DFT results

Formula, Symmetry, Method, Result, experimental value
Hf₂BiNaO₆, No. 7, DFT (r2SCAN), energy of formation -2.87 eV/atom, -
BiRh₂Mn, No. 225, DFT (r2SCAN), calculated band gap 0.00 eV, -
chalcopyrite magnesium silicon diphosphide, No. 122, LAK, density 2.26 g/cm³; energy above competing phases -103 meV/atom, "density 2.29 g/cm³ (chalcopyrite, from lattice constants)"
InRu₂Lu, No. 225, DFT (r2SCAN), net moment 0.10 μB/atom, -